Simulation summary

formula  space group  case  method  remark  average DOS within approximately ±0.4 eV of the Fermi level [states/eV per atom]
TiNiAl5  P4/mmm, tetragonal  Ag replacing Ni, 1/4 substitution  PBEsol  -  0.509
Ga6Sn  P4/nbm  -  HSE06  doubtful  0.332
MoPd2Au2  P-3m1, trigonal  neutral O interstitial, supercell of 35 atoms  HSE06  -  0.519
HfTiSi  P31m  V substituting for Ti, 1 in 9  HSE06  -  0.367